{"compound": "K2Be2PAs", "space_group": "P-6m2", "method": "DFT-PBEsol", "remark": "doubtful", "mean electronic relative permittivity": 6.754, "mean lattice thermal conductivity at 300 K [W/(m K)]": 10.43, "lattice thermal conductivity across the c axis at 300 K [W/(m K)]": 14.48, "lattice thermal conductivity along the c axis at 300 K [W/(m K)]": 2.348, "mean lattice thermal conductivity at 300 K with a single isotope of each element [W/(m K)]": 10.60, "long-wavelength refractive index (mean over directions)": 2.599}
{"compound": "In2Ga2PAs3", "space_group": "P3m1", "system": "at 2 GPa", "method": "DFT-PBEsol", "lowest optical phonon at the zone centre (negative if imaginary) [cm⁻¹]": 36.13}
{"compound": "Si2GeSn", "space_group": "Pmm2", "method": "SCAN", "remark": "doubtful: it includes the strain energy of another functional's geometry", "formation energy [eV/atom]": 0.12}
{"compound": "Rb2AuCuSe2", "space_group": "C2/m", "method": "DFT (LDA)", "volume [Å³/atom]": 31.4}
{"compound": "La6As3P", "space_group": "Cm", "system": "+0.5% uniaxial strain along [100]", "method": "DFT-r2SCAN", "lowest optical phonon at the zone centre (negative if imaginary) [cm⁻¹]": 59.75}
{"compound": "RhNi2Sn", "space_group": "P4/mmm", "method": "DFT-PBEsol", "longitudinal speed of sound in a polycrystal [km/s]": 5.455, "transverse speed of sound in a polycrystal [km/s]": 2.833, "elastic Debye temperature [K]": 397.9}
{"compound": "ScAl2B6", "space_group": "P6/mmm", "method": "PET-OMat-S (machine-learned potential)", "volume [Å³/atom]": 8.9}
{"compound": "Zn6S3Se2Te", "space_group": "R3m", "method": "Stillinger-Weber (force field)", "elastic constant C44 [GPa]": 28.40, "Poisson's ratio (Hill average)": 0.332, "longitudinal speed of sound in a polycrystal [km/s]": 5.383, "transverse speed of sound in a polycrystal [km/s]": 2.698, "elastic Debye temperature [K]": 319.2}
{"compound": "Cs2ZrF6", "space_group": "P-3m1", "method": "MN15-L", "calculated band gap [eV]": 7.77}
{"compound": "V2CGe MAX phase", "method": "PBEsol+DMFT", "largest lasting moment of a d shell in the paramagnet [μB]": 0.155, "largest instantaneous moment of a d shell [μB]": 1.789, "mass enhancement of the quasiparticles": 1.193}
{"compound": "Ti3Ir2NiAl3", "space_group": "P-62m", "system": "+4.5% biaxial strain in the (0001) plane", "method": "WC", "density of states within about 0.2 eV of the Fermi level [states/eV per atom]": 0.617}
{"compound": "Li2Si", "space_group": "R-3m", "method": "DFT-HSE06", "calculated band gap [eV]": 0.00}
{"compound": "SrSn2Se3", "space_group": "P-3m1", "method": "DFT-HSE06", "calculated band gap [eV]": 0.76}
{"compound": "Mg3Hg2Se5", "space_group": "I-4m2", "method": "SCAN", "volume [Å³/atom]": 27.2}
{"compound": "FrK2TaO4", "space_group": "I-42m", "method": "DFT-PBEsol", "elastic constant C13 [GPa]": 25.12, "elastic constant C33 [GPa]": 32.62, "elastic constant C44 [GPa]": 10.77, "Poisson's ratio (Hill average)": 0.351, "longitudinal speed of sound in a polycrystal [km/s]": 2.970, "transverse speed of sound in a polycrystal [km/s]": 1.422}
{"compound": "Ca2CdS3", "space_group": "Immm", "method": "vdW-DF3-opt2", "mean electron effective mass [m_e]": 0.45}
{"compound": "In4Se3S", "space_group": "Cm", "method": "PET-OMAD-S+D3(BJ) (machine-learned potential)", "lowest optical phonon at the zone centre (negative if imaginary) [cm⁻¹]": 39.49}
{"compound": "Ca2Mg2SnGe", "space_group": "Imma", "method": "DFT-r2SCAN", "remark": "doubtful: the gap is so narrow that the bands may be inverted", "hole mass (harmonic mean over directions) [m_e]": 0.261}
{"compound": "diyttrium carbide", "space_group": "P6_3/mmc", "method": "DFT-HSE06", "remark": "doubtful: it includes the strain energy of another functional's geometry", "energy relative to the R-3m structure [meV/atom]": 37.19}
{"compound": "Sc2Zr2Ag", "space_group": "I4/mmm", "method": "DFT-r2SCAN", "formation energy [eV/atom]": -0.10}
{"compound": "Mg3Mn3Se4Te2", "space_group": "P3m1", "method": "B1WC", "remark": "not the ground state", "net magnetic moment [μB/atom]": 1.25}
{"compound": "SnB2TiO6", "space_group": "R-3", "system": "-1.6% biaxial strain in the (11-20) plane", "method": "DFT-r2SCAN", "lowest optical phonon at the zone centre (negative if imaginary) [cm⁻¹]": -47.79, "mean electronic relative permittivity": 5.481, "long-wavelength refractive index (mean over directions)": 2.341}
{"compound": "In3VO4", "space_group": "Imm2", "method": "DFT-PBEsol", "volume [Å³/atom]": 17.9}
{"compound": "KLaTl2I6", "space_group": "R3", "method": "DFT-HSE06", "calculated smallest direct gap [eV]": 4.051}